PBEsol on r²SCAN geometries run on Hf_Zr substitutional defect in amorphous Zr41Si11N48, site-averaged (remark: not checked against measurements; a learned potential made the glass; sites were chosen for an easy hop of the host's atom) finished: defect-pair binding energy with a neighbouring V_Zr (positive: attractive, negative: repulsive) = 0.00 eV, hopping barrier to a neighbouring vacant Zr site = 2.20 eV, Q − Q_self for the vacancy hop, with Zr as the self-diffusing atom (barrier difference less binding) = 0.17 eV
PBEsol on r²SCAN geometries run on Au_Zr substitutional defect in amorphous ZrB2, site-averaged (remark: not checked against measurements; a learned potential made the glass; some hops differ from the host atom's; sites were chosen for an easy hop of the host's atom) finished: defect-pair binding energy with a neighbouring V_Zr (positive: attractive, negative: repulsive) = 0.47 eV